First-principles data

[r2SCAN+rVV10] (111) surface of silicon with one Cl atop every top-layer Si atom, etch step (*Si)3SiCl + Cl2(g) → (*Si)2SiCl2 + *SiCl (Cl2 breaking the Si-Si back bond), lateral cell area of 1.15 nm² (remark: a ligand bridges two atoms, which the equation doesn't show): length of the new Si-Cl bond in the product (shorter of two) = 2.16 Å, length of the new Si-Cl bond in the product (longer of two) = 2.20 Å